At the r2SCAN meta-GGA level, the (110) face of HgGeSe (#31) (t$_{film}$ = 16.6 Å) shows an electron affinity of 4.5 eV.
At the r2SCAN meta-GGA level, neutral interstitial argon in Ba$_2$Mg$_4$Sn$_3$Sb (#115) (30 atoms/cell) (remark: doubtful) shows a density of states within about 0.4 eV of the Fermi level of 0.226 states/eV per atom.
At the HSE06 hybrid DFT level, the (110) face of Ti$_3$Nb$_2$Ru$_5$ (#123) (t$_{film}$ = 4.3 Å) shows a work function of 4.4 eV.
According to LAK, Y8As3Te4S (R-3m) (remark: doubtful: it includes the strain energy of another functional's geometry) has a formation energy of -1.6 eV per atom.
At the vdW-DF3-opt1 level, the (001) face of CaInF$_6$ (#225) (t$_{film}$ = 17.2 Å) shows a work function of 9.8 eV.
According to r2SCAN+SOC, the (11-20) surface of Mo2AlC (R3m) (7.5 Å film) has a calculated band gap of 0.0 eV.
At the DFT (PBEsol) level, the (001) face of CaPtSi (#198) (t$_{film}$ = 6.3 Å) shows a surface energy of 1.4 J/m².
At the r2SCAN meta-GGA level, neutral gallium on the lithium site in LiZn$_2$GaSe$_4$ (#121) (40 atoms/cell) shows a mean outward shift of the defect site's first shell of neighbours of 0.263 Å and a largest shift of a host atom of 0.264 Å.
According to PBEsol+DMFT, VPt$_3$ (#221) has a largest lasting moment of a d shell in the paramagnet of 1.366 μB and a largest instantaneous moment of a d shell of 2.221 μB.
At the SevenNet-0 (machine-learned potential) level, Fe$_{10}$CoNi (#2) shows a bulk modulus of 132 GPa.
According to HSE06 hybrid DFT, ZnO has a lattice constant a of 3.250 Å and a lattice constant c of 5.222 Å. As measured, it has a = 3.25, c = 5.206 Å.
According to r2SCAN+D3(BJ)-ATM, MgIn$_2$Po$_4$ (#121) has a mean electron effective mass of 0.05 electron masses.
At the EAM (force field) level, Pt$_3$Cu$_4$ (#12) shows a bulk modulus of 171 GPa.
At the DFT (PBEsol) level, a silver atom occupying a titanium lattice site in Ruddlesden–Popper Sr$_3$Ti$_2$O$_7$ (25% Ag doping) (remark: doubtful) shows a net spin moment of the cell of 0.188 μB and a largest spin moment on one atom of 0.064 μB.
According to HISS, the (010) surface of Cd2HgTe3 (Cc) (13.8 Å film) has an electron affinity of 4.0 eV.
At the HSE06+D3(BJ) level, an arsenic atom occupying a sulfur lattice site (site 3 of 4) in Hf$_3$PtS$_8$ (#12) (site fraction 1/24) (remark: doubtful: it includes the strain energy of another functional's geometry) shows a substitution energy of 2.5 eV.
At the PET-OMat-S (machine-learned potential) level, neutral zirconium on the tin site (site 1 of 4) in ZrMn$_6$AlSn$_5$ (#187) (39-site supercell, all Δμ = 0 relative to the elemental phases) shows a formation energy of -0.4 eV.
According to r2SCAN meta-GGA, the (110) surface of TiNbPdZn (P4mm) (5.9 Å film) has a mean distance to the nearest neighbour of 2.671 Å, a distance between the film's outermost nuclei of 4.065 Å and a shortest distance between two atoms of 2.648 Å.
According to r2SCAN meta-GGA, the (10$\bar{1}$0) face of TiNb$_2$C (#194) (t$_{film}$ = 8.0 Å) has a density of states within about 0.2 eV of the Fermi level of 1.123 states/eV per atom.
At the SevenNet-0 (machine-learned potential) level, WFe2Al (P4/mmm) shows a lowest optical phonon at the zone centre (negative if imaginary) of 86.52 cm⁻¹.
According to DD-PBE0, RaCd$_2$P$_2$ (#164) has a calculated widest gap near the Fermi level of 0.998 eV and a calculated gap between filled and empty levels of 0.998 eV.
According to r2SCAN meta-GGA, a neutral Zr vacancy (site 2 of 2) in a sheet of Zr3TaSe8 (36-atom cell) has a work function of 6.0 eV.
At the DFT (PBEsol) level, the (100) surface of In2GaTe2Se (Imm2) (4.2 Å film) (remark: doubtful) shows a density of states within about 0.2 eV of the Fermi level of 0.437 states/eV per atom.
According to r2SCAN+rVV10+SOC, an arsenic atom occupying a selenium lattice site (next to 3 Cu and 1 Nb) in ordered Cu$_3$Ta$_{0.5}$Nb$_{0.5}$Se$_4$ (#216) (12.5% As doping) has a calculated widest gap near the Fermi level of 1.409 eV and a calculated gap between filled and empty levels of 0.000 eV.
At the DFT (PBEsol) level, the (110) face of Sr$_4$AuGa (#123) (t$_{film}$ = 8.2 Å) (remark: doubtful) shows a density of states within about 0.2 eV of the Fermi level of 1.059 states/eV per atom.
According to PET-OMAD-S (machine-learned potential), Ba$_4$AuAg$_2$ (#12) has a bulk modulus of 20 GPa.
According to HSE06 hybrid DFT, HfTi3Si4 (Pmc21) (remark: doubtful: it includes the strain energy of another functional's geometry) has a formation energy of -0.8 eV per atom.
At the rVV10 level, a two-dimensional (2D) nanosheet of TaPdTe$_2$ (#14) (1-layer) shows a cleavage energy of 0.5 J/m².
According to r2SCAN meta-GGA, the (001) face of YRu$_4$P$_2$ (#136) (t$_{film}$ = 5.6 Å) has a surface energy of 2.3 J/m².
At the TM level, the (110) face of ZrMoO$_4$ (#141) (t$_{film}$ = 8.8 Å) shows a calculated band gap of 1.0 eV.
At the DFT (PBEsol) level, ordered Mg$_{0.5}$Cd$_{0.5}$S (#8) shows a bulk modulus of 60 GPa.
At the HSE06 hybrid DFT level, the (010) face of AgCuNiSn (#11) (t$_{film}$ = 8.6 Å) (remark: doubtful: it includes the strain energy of another functional's geometry) shows a surface energy of 1.0 J/m².